Calculated properties

| compound | symmetry | functional | result |
|---|---|---|---|
| Ra2BiScO6 | No. 225 | r2SCAN | density 8.74 g/cm³; energy above competing phases -95 meV/atom; cohesive energy 5.23 eV/atom |
| BaGa2GeTe6 | No. 1 | r2SCAN+rVV10 | density 5.52 g/cm³; cohesive energy 3.38 eV/atom |
| Hf6Os8Be15 | No. 225 | r2SCAN | density 12.30 g/cm³; energy above competing phases 254 meV/atom; cohesive energy 5.81 eV/atom; states at Fermi level 0.65 per eV per atom |
| CsBaVS4 | No. 11 | PBE | density 3.27 g/cm³; energy above competing phases -57 meV/atom; cohesive energy 4.33 eV/atom |